When a C atom (bonded to H, 2 C and Mg; one of 4 alike) of intact adsorbed MgCp2 on adsorbate-free cubic-phase TaN(100) with structural distortion (coverage 0.65 per nm²) is calculated with r2SCAN ΔSCF on r2SCAN+rVV10 geometries (remark: its lab check passed, but had no case like this; the thin slab distorts; the surface is metastable, as it has a lower form; partly dissociated, with a bond stretched by over 18%; the slab is probably too thin, so it may be 0.4 eV off), the C 1s core-level binding energy (CLBE, Fermi-level reference, aligned to one measured peak) is 285.23 eV.

When the reaction C2H4(g) → C2H4* (addition to dangling bonds; one C atom bonds to each site) at two top atoms that face each other across a trough (bare C and bare C) on otherwise H-covered diamond(110) (1.07 nm² cell) is calculated with transition-state theory on HSE06-D3(BJ)//r2SCAN+rVV10 (remark: r2SCAN+rVV10 missed its lab check on barriers), the log10 of the number of barrier crossings per second per free site from the gas at 1 Torr, 700 °C is 0.6, the log10 of the number of barrier crossings per second per free site from the gas at 1 Torr, 900 °C is 1.0 and the log10 of the number of barrier crossings per second per free site from the gas at 1 Torr, 1100 °C is 1.2.

When the reaction AsH3(g) → AsH2* + H* (dissociative adsorption; AsH2 goes to the Ga atom and H to the N atom) at two bonded surface atoms (bare Ga and bare N) on adsorbate-free GaN(11-20) (1.14 nm² cell) is calculated with HSE06-D3(BJ)//r2SCAN+rVV10 (remark: not checked against measurements), the binding energy of the reactant to the surface (negative if bound) is -1.00 eV and the final-state energy referenced to the separated reactants is -1.96 eV.

When a Zn atom (bonded to 4 O at 1.90 to 2.11 Å) in amorphous ternary oxide containing gallium and zinc in a mole ratio of 1 to 1 (defect-free, quenched sample 6) is calculated with LAK on r2SCAN geometries (remark: such values missed their lab check; a learned potential made the glass), the nuclear quadrupole coupling constant C_Q of ⁶⁷Zn is -26.7 MHz.

We ran rev-vdW-DF2 on an ordered monolayer of the alkyne C12H5F17 (R-C≡CH → RCC* + ½ H2, R = 1H,1H,2H,2H-perfluorodecyl) on unmodified rhodium (111) (2.68 molecules per nm², 1 per cell) (remark: not checked against measurements) and found that its monolayer formation energy per molecule from the uncoated substrate and the vapor (negative values favorable) is -2.71 eV, its energy change per unit area on reaction of the gas with the uncoated surface (negative if energy is released) is -7.3 eV/nm² and its work function of the bare surface is 5.45 eV.

When the reactant complex of the gas-phase insertion TaH3Cp2 + GeH2 → TaH2(GeH3)Cp2 (singlet) is calculated with ωB97X-D3(BJ), the S − ΣS(free reactants) at 298 K, 1 bar is -157.6 J/(mol K) and the q_Hirshfeld (first reactant fragment) is 0.30 e.

When the adsorbed product of the step O-H* + ZnMe2 → O-ZnMe* + CH4 on hydroxylated (0001) slab of wurtzite ZnO (bridging OH: 5.6 nm⁻²) (coverage 0.92 per nm²) is calculated with r2SCAN on r2SCAN+rVV10 geometries (remark: the slab has an unscreened polarization field; the product may have lower forms), the change in vacuum level on adsorption (after minus before) is 0.97 eV.

When an O atom (bonded to 1 In, 1 Ga and 1 Zn; 2.76 Å from the defect) at an O vacancy (charge +2; the missing O was bonded to 1 In, 1 Ga and 1 Zn; nearest metals Ga at 1.9 Å, Zn at 2.0 Å, In at 2.6 Å, Ga at 3.3 Å and Ga at 3.3 Å) in amorphous InGaZnO_x (In/Ga/Zn molar ratio 2/1/2) is calculated with r2SCAN meta-GGA (remark: not checked against measurements; a learned potential made the glass; includes a lasting rearrangement of the glass; without the cell's charged background, about 0.2 eV higher per unit of positive charge; with the core hole its sign may differ), the initial-state chemical shift of the O 1s binding energy from its mean in the defect-free film is 0.31 eV and the change in the atom's initial-state O 1s binding energy on introducing the defect is 0.11 eV.

When decomposition of adsorbed CH3OH to adsorbed CH3 and adsorbed OH on Mo(110) with 8.9 preadsorbed Cl atoms per nm² (1.12 nm² cell) is calculated with RPBE//rev-vdW-DF2 (remark: the layer rearranges into a higher form than its reference, and a lower one may exist; the reactant is unbound in this method, so this means little), the energy barrier for the surface reaction from the adsorbed initial state is 2.30 eV.

When the reaction Hf(MeCp)(NH)* → Hf(MeCp)* + NH* on Hf/N-terminated HfN(100) is calculated with harmonic transition-state theory on rev-vdW-DF2 (remark: this method missed its lab check on barriers), the log10 of the forward rate constant in s⁻¹ at 200 °C is -12.4, the log10 of the forward rate constant in s⁻¹ at 300 °C is -8.0, the log10 of the forward rate constant in s⁻¹ at 400 °C is -4.9 and the log10(k_rev/s⁻¹) at 300 °C, per site at unit coverages is 9.7.

We ran r2SCAN meta-GGA on an O atom (bonded to 2 Ga and 1 Zn; 2.64 Å from the defect) at an O vacancy holding one H (charge -1; as H on metal; the missing O was bonded to 1 In and 2 Ga; nearest metals Ga at 1.9 Å, Ga at 1.9 Å, Zn at 3.0 Å, Ga at 3.1 Å and Ga at 3.2 Å) in amorphous InGaZnO_x (In/Ga/Zn molar ratio 1/2/1) (remark: such values missed their lab check; a learned potential made the glass; it may ionize in a larger cell; metals trap two of the electrons, and in HSE06 such forms are almost never as stable as charge +1; includes a lasting rearrangement of the glass) and found that its C_Q(¹⁷O) is 5.19 MHz and its asymmetry parameter of the nuclear quadrupole interaction is 0.25.

When an ordered monolayer of the carboxylic acid C7H5F9O2 (R-COOH → RCOO* + ½ H2, R = 1H,1H,2H,2H-perfluorohexyl) on bare Ta(110) (3.26 molecules per nm², 1 per cell) is calculated with rev-vdW-DF2 (remark: this kind of calculation missed its lab check; a carboxylate has bent over, and binds through its carbon too), the molecular layer thickness, taken as the vertical distance from the uncoated surface's top atom to the layer's top atom, H not counted is 9.0 Å.